Calculated properties

amorphous SiO2 with 4.1 Si-CH3 per nm², O atom (in C5H8O2; bonded to C, and to Si of the surface) of reacted acetylacetone (enol) (turned into C6H11O2 (with CH3 from the slab, on Si)), coverage 0.69 per nm² | PBEsol ΔSCF on r2SCAN+rVV10 geometries (remark: its lab check passed, but had no case like this; one small patch, and a learned potential made the glass; other products may be lower) | O 1s XPS binding energy referred to the vacuum level of the surface before adsorption and calibrated to a single measured peak 537.62 eV | O 1s CLS relative to the substrate component 0.32 eV